| compound | space group | method | formation energy [eV/atom] |
|---|---|---|---|
| ordered Ga0.6In0.4Sb | R3m | DFT-PBEsol | -0.08 |